Simulation summary

Within LAK on r2SCAN geometries, an O atom (bonded to 2 In, 1 Ga and 1 Zn; 3.40 Å from the defect) at an O vacancy holding one H (charge -1; as H on metal; the missing O was bonded to 2 Ga and 1 Zn; nearest metals Ga at 1.9 Å, Zn at 2.5 Å, Ga at 2.9 Å, Ga at 3.1 Å and In at 3.6 Å) in amorphous InGaZnO4 (remark: such values missed their lab check; a learned potential made the glass; metals trap two of the electrons, and in HSE06 such forms are almost never as stable as charge +1; includes a lasting rearrangement of the glass; the sign means little, as η is near 1) is found to have an oxygen-17 quadrupolar coupling C_Q of -2.88 MHz.